{"formula": "WMoGe2Si2", "sg": "Cmmm", "case": "Al substituting for Ge, 1 in 12", "xc": "GGA-PBE", "substitution energy [eV]": -0.6}
{"formula": "rock-salt NaCl", "case": "substitutional sulfur on the chlorine site, 1 of 16 replaced", "xc": "MACE-MPA-0 (machine-learned potential)", "substitution energy [eV]": 3.2}
{"formula": "Mg3Ni20B6", "sg": "Fm-3m, No. 225", "case": "substitutional cobalt on the nickel site (14-fold site), 1 of 20 replaced", "xc": "DFT-LDA", "remark": "doubtful: it includes the strain energy of another functional's geometry", "substitution energy [eV]": 0.4}
{"formula": "Si4GeC3", "sg": "P-43m", "case": "P substituting for Ge, 1 in 4", "xc": "DFT-LDA", "remark": "doubtful: it includes the strain energy of another functional's geometry", "substitution energy [eV]": -2.6}
{"formula": "LaAlSi", "sg": "I41md, No. 109", "case": "substitutional zinc on the silicon site, 1 of 10 replaced", "xc": "GGA-PBE", "remark": "doubtful: it includes the strain energy of another functional's geometry", "substitution energy [eV]": 0.7}
{"formula": "Si4Ge3Sn", "sg": "P3m1, No. 156", "case": "substitutional bismuth on the tin site, 1 of 4 replaced", "xc": "r²SCAN", "remark": "doubtful: it includes the strain energy of another functional's geometry", "substitution energy [eV]": 1.0}
{"formula": "hcp cobalt metal", "sg": "P63/mmc, No. 194", "case": "manganese at a substitutional site, 1 of 36 replaced", "xc": "r²SCAN", "remark": "doubtful: it includes the strain energy of another functional's geometry", "substitution energy [eV]": 0.3}
{"formula": "gamma-molybdenum monocarbide", "sg": "P-6m2, No. 187", "case": "substitutional tungsten on the molybdenum site, 1 of 18 replaced", "xc": "vdW-DF", "remark": "doubtful: it includes the strain energy of another functional's geometry", "substitution energy [eV]": 0.0}
{"formula": "InGa2AlO6", "sg": "R3, No. 146", "case": "substitutional cadmium on the indium site, 1 of 4 replaced", "xc": "GGA-PBEsol", "substitution energy [eV]": 3.1}
{"formula": "Pt2Al3", "sg": "P-3m1", "case": "Ge substituting for Al (11-fold site), 1 in 18", "xc": "GGA-PBE", "remark": "doubtful: it includes the strain energy of another functional's geometry", "substitution energy [eV]": 1.4}
{"formula": "GaAlAs2", "sg": "P3m1, No. 156", "case": "substitutional zinc on the aluminum site (site 3 of 3), 1 of 9 replaced", "xc": "r²SCAN", "substitution energy [eV]": 1.3}
{"formula": "W2Se3Te", "sg": "P3m1, No. 156", "case": "substitutional molybdenum on the tungsten site (next to 6 Se), 1 of 8 replaced", "xc": "SevenNet-l3i5 (machine-learned potential)", "remark": "doubtful: it includes the strain energy of another functional's geometry", "substitution energy [eV]": -0.4}